Simulation summary

Formula; Symmetry; System; Method; Strain component in the direction normal to (0001) [%]
Sb2Te3; R-3m; under biaxial strain of +1% in the (0001) plane; PBE+D3(BJ); -1.077
h-BN; P63/mmc; under biaxial strain of +2% in the (0001) plane; rev-vdW-DF2; 0.325